* half-Heusler ZrIrAs (F-43m): DFT-r2SCAN atomic volume 19.1 Å³/atom